DFT results

## BiZnO2F (space group P4mm)
r2SCAN+D4 results
V/N: 14.3 A^3/atom

## LaY3Hf2Ta2N10 (space group Pm), (100) slab
r2SCAN results
surface energy σ: 1.59 J/m2

## NaTa25Te6Se4 (space group P4)
r2SCAN+rVV10 results
E_form: -0.31 eV atom⁻¹

## MgPTe3 (space group R-3)
r2SCAN+rVV10 results
net spin moment: 0.00 μB per atom

## Ti4Ir7Ge6 (space group Im-3m), (111) slab
r2SCAN results
surface energy σ: 1.70 J/m2

## AlHfTaO6 (space group P42nm)
HSE06 results
calculated bandgap: 4.53 eV

## Pd2Al2Ge (space group P-3m1)
r2SCAN results
V/N: 16.3 A^3/atom

## Zr2GeO6 (space group P2/c)
r2SCAN results
E_form: -3.09 eV atom⁻¹

## LiMg6ScGa8Al8O32 (space group P1)
r2SCAN results
E_form: -2.84 eV atom⁻¹

## AgZn2InS4 (space group I-42m), Li dopant on a Zn site
the study of a defect (r2SCAN, against HSE06's band edges) results
E_f(defect) at EF = (EV + EC)/2 for the most favorable chemical potentials: 0.15 eV

## Ca5Sn2As6 (space group Pbam)
HSE06 results
calculated lowest direct bandgap: 0.58 eV
calculated band gap with SOC: 0.52 eV

## Sc3Ti3N5 (space group C2/m), (13-3) slab
r2SCAN results
electron work function: 2.85 eV

## SrCuSi (space group P63/mmc)
r2SCAN results
V/N: 22.6 A^3/atom

## LiY2CuSe4 (space group P2/m)
r2SCAN results
E_form: -1.70 eV atom⁻¹

## Ni5Pt3 (space group P3m1)
r2SCAN results
remark: the magnetic order is undecided
net spin moment: 0.62 μB per atom

## CoGeAs (space group P21/c)
r2SCAN results
bulk modulus K: 130 GPa

## ordered CaHf0.5Zr0.5O3 (space group P21/c)
r2SCAN, of the electrons alone, at long wavelengths results
optical anisotropy Δn: 0.018
refractive index n: 2.043

## Mg7Nb2O6N3 (space group P-3m1)
r2SCAN results
net spin moment: 0.00 μB per atom

## BaPbS2 (space group R-3m)
HSE06 results
calculated bandgap: 2.55 eV

## MnFe2B3 (space group Cmcm)
r2SCAN results
maximum local magnetic moment: 2.23 Bohr magnetons
saturation magnetic polarisation Js: 1.47 T
absolute spin polarisation at the Fermi level: 28 %
magnetic energy difference ΔE = E_other − EFM (lowest-energy other order): 20 meV per magnetic atom

## Ba12CoMo11O48 (space group C2)
r2SCAN+U results
bulk modulus K: 64 GPa

## vanadia (space group Pnma)
HSE06 results
net spin moment: 0.00 μB per atom

## C (space group Immm), (103) surface
r2SCAN+rVV10 results
surface energy σ: 0.12 J/m2
lab value: C (graphite, P63/mmc): mean surface energy 0.11 J/m² (powder)

## Y4Si2O7N2 (space group P21/c)
r2SCAN+U, at the ground state's structure results
estimated EC − E_5d(Ce³⁺): 0.62 eV

## Y2RuRh (space group Fm-3m), (211) slab
r2SCAN results
surface energy σ: 1.74 J/m2

## BaSi6ON8 (space group Imm2), Ar interstitial
the study of a defect (r2SCAN, against HSE06's band edges) results
E_f(defect) at EF = (EV + EC)/2 for the most favorable chemical potentials: 4.38 eV
interstitial E_f at EF = Eg/2 (elemental chemical potential): 4.38 eV

## zinc-blende GaN (space group F-43m)
HSE06+D3 results
calculated bandgap: 3.17 eV
lab value: band gap 3.28 eV (zinc blende, direct)

## gallium(II) oxide (space group Pnnm)
HSE06 results
calculated lowest direct bandgap: 3.03 eV

## Na2SrGeSb2(PO4)6 (space group C2/m), (001) surface
r2SCAN results
surface energy σ: 1.38 J/m2

## KSc5Hf2Se12 (space group C2/m)
r2SCAN+rVV10 results
modulus of rigidity (G): 22 GPa
Young's modulus E: 53 GPa

## Ba16AcSn15O47F (space group P1)
B3LYP results
density ρ: 6.92 g/cm^3
signed distance to the hull of all other phases (positive above): 30 meV per atom

## Sr7In (space group Cmcm)
r2SCAN results
bulk modulus K: 14 GPa